Simulation summary

| Formula | Space group | Case | Theory | Volume [Å³/atom] |
|---|---|---|---|---|
| HfTaNb2C2 | P3m1 | - | DFT (PBEsol) | 14.2 |
| BaZn | Cmcm | - | optB88-vdW | 34.3 |
| monoclinic Y3Zn2CdIn6 | C2/m | - | HSE06 hybrid DFT | 23.1 |
| 3R-MoSSe | - | P = 4 GPa | rev-vdW-DF2 | 17.8 |